formula & theory & desorption temperature [K] \\
\hline
Pt$_3$Sn-covered Pt(111) subjected to +1.8% strain at T = 160 °C & RPBE adsorption energies and vibrations in a desorption rate by detailed balance & 331 \\
Pd$_3$In-covered Rh(111) subjected to +1.5% strain at T = 170 °C & RPBE adsorption energies and vibrations in a desorption rate by detailed balance & 324 \\
Pt(111) surface under −2% strain at 180 °C & RPBE adsorption energies and vibrations in a desorption rate by detailed balance & 386 \\
Pt$_3$Au-covered Ir(111) subjected to +1.5% strain at T = 120 °C & RPBE adsorption energies and vibrations in a desorption rate by detailed balance & 307 \\